{"formula": "Mn4Fe3Ni", "sg": "P4/mmm, no. 123", "xc": "MEAM (force field)", "volume [Å³/atom]": 11.9}
{"formula": "LaMnFeSn2", "sg": "I-4m2", "xc": "PBEsol", "remark": "not the ground state", "formation energy [eV/atom]": -0.19}
{"formula": "InGa2P3", "sg": "I-4m2, no. 119", "case": "at 4 GPa", "xc": "TASK", "computed band gap [eV]": 2.28}
{"formula": "FeNi2Te4", "sg": "C2/m, no. 12", "case": "(001) in-plane biaxial strain of +2%", "xc": "rMS-RPBEl", "density of states within about 0.2 eV of the Fermi level [states/eV per atom]": 0.701}
{"formula": "B2AsP", "sg": "P-4m2, no. 115", "xc": "PET-OMAD-S (machine-learned potential)", "remark": "without LO-TO splitting", "highest zone-center phonon [cm-1]": 744}
{"formula": "HfSiGe2O8", "sg": "Cmmm, no. 65", "xc": "HSE06", "computed band gap [eV]": 4.29}
{"formula": "Cs2SrCdCl6", "sg": "Fm-3m, no. 225", "case": "(110) in-plane biaxial strain of +1.6%", "xc": "r2SCAN+D4", "energy relative to the unstrained cell [meV/atom]": 2.339, "mean in-plane stress, positive in tension [GPa]": 0.710}
{"formula": "In3GaAs4", "sg": "P3m1, no. 156", "xc": "LDA", "volume [Å³/atom]": 26.3}
{"formula": "VCo3Zn2", "sg": "P4/mmm", "xc": "SOGGA", "remark": "without LO-TO splitting", "highest zone-center phonon [cm-1]": 305}
{"formula": "PbZrO3", "sg": "P21/m, no. 11", "case": "at 4 GPa", "xc": "HSE06", "computed band gap [eV]": 3.85}
{"formula": "Ni3N", "sg": "P-6m2, no. 187", "case": "using the Mn3N cell parameters", "xc": "PBEsol+DMFT", "largest lasting moment of a d shell in the paramagnet [μB]": 0.400, "largest instantaneous moment of a d shell [μB]": 1.120, "mass enhancement of the quasiparticles": 2.349}
{"formula": "Rh2PtGa", "sg": "P4/mmm, no. 123", "case": "using the Rh2PtSn cell parameters", "xc": "PET-OMat-S (machine-learned potential)", "remark": "without LO-TO splitting", "highest zone-center phonon [cm-1]": 161}
{"formula": "TaRh2Cu", "sg": "P4/mmm, no. 123", "xc": "PET-OMat-S (machine-learned potential)", "remark": "without LO-TO splitting", "highest zone-center phonon [cm-1]": 221}
{"formula": "ScIn2", "sg": "P6/mmm, no. 191", "xc": "optB88-vdW", "remark": "doubtful: it includes the strain energy of another functional's geometry", "formation energy [eV/atom]": -0.27}
{"formula": "Zn4OTe3", "sg": "P-43m, no. 215", "case": "(001) in-plane biaxial strain of +3%", "xc": "optB88-vdW", "energy relative to the unstrained cell [meV/atom]": 7.519, "mean in-plane stress, positive in tension [GPa]": 1.515}
{"formula": "TiPtS2Se2", "sg": "P3m1", "case": "-3% uniaxial strain along [1-100], other dimensions held", "xc": "r2SCAN+D3(BJ)", "computed band gap [eV]": 0.00}
{"formula": "Pt4Mg3In5", "sg": "P-43m, no. 215", "xc": "r2SCAN", "remark": "doubtful", "density of states within about 0.4 eV of the Fermi level [states/eV per atom]": 0.415, "energy of mixing from PtIn2 and PtMg2 in the Fm-3m structure [meV/atom]": -35.52}
{"formula": "Mn3HgTe4", "sg": "R3m, no. 160", "xc": "MACE-MPA-0 (machine-learned potential)", "remark": "not the ground state", "volume [Å³/atom]": 34.0}
{"formula": "ZrCoGe2Si2", "sg": "R3m, no. 160", "xc": "r2SCAN", "resistivity from phonons at 300 K (in the basal plane) [μΩ cm]": 23.39, "resistivity from phonons at 300 K (along c) [μΩ cm]": 15.52, "electron-phonon coupling constant λ": 0.278, "electrons' mean free path at 300 K [nm]": 10.26}
{"formula": "Hf2AsP", "sg": "R3m, no. 160", "xc": "LDA", "remark": "doubtful: it includes the strain energy of another functional's geometry", "formation energy [eV/atom]": -1.26}
{"formula": "CaHfN2", "sg": "P4/nmm, no. 129", "xc": "r2SCAN", "mean electronic relative permittivity": 5.997, "long-wavelength refractive index (mean over directions)": 2.449, "birefringence (extraordinary less ordinary index)": 0.022, "lowest optical phonon at the zone centre (negative if imaginary) [cm⁻¹]": 10.45}
{"formula": "Al4AsO3", "sg": "I4/mmm, no. 139", "xc": "SevenNet-0 (machine-learned potential)", "remark": "without LO-TO splitting", "highest zone-center phonon [cm-1]": 665}
{"formula": "CuAl2-type Ta2Ni", "sg": "I4/mcm", "case": "+2% biaxial strain in the (100) plane", "xc": "HSE06", "computed band gap [eV]": 0.00, "measured": "unstrained Ta2Ni (C16, I4/mcm): band gap 0 eV (a metal, no gap)"}
{"formula": "Fe2Pt3Mn", "sg": "C2/m, no. 12", "xc": "r2SCAN", "remark": "not the ground state", "mean distance from the Mn site to its 12 nearest neighbours [Å]": 2.741}